{"compound": "breaking of the silicon-silicon bond in Si(SiH3)2(OH)-SiH3 (a molecular model of silicon) by the F⁻ ion in water", "system": "6 further explicit waters, etchant at 1 mol/L, associative path", "method": "PBE0-D3(BJ)/SMD//B3LYP-D4", "remark": "this method missed its lab check; no saddle was found, so a constrained structure stands in for it", "free energy of the second transition state (Si–Si bond breaking) with respect to the isolated reactants at 25 °C [kJ mol⁻¹]": 69.6}
{"compound": "the aqueous cleavage of the Ge-O bond of Ge(OH)3-OSiH3 (a cluster model of SiGe's oxide) by HF with H3O⁺", "system": "3 further explicit waters, etchant at 1 mol/L, its parts already together, associative path", "method": "r2SCAN-D4/SMD//B3LYP-D4", "remark": "this method missed its lab check; in ωB97M-V/SMD it lies below a neighboring minimum, so is no barrier from that side", "ΔG of TS2 vs. separated reactants (H transfer, 25 °C) [kJ mol⁻¹]": 11.9}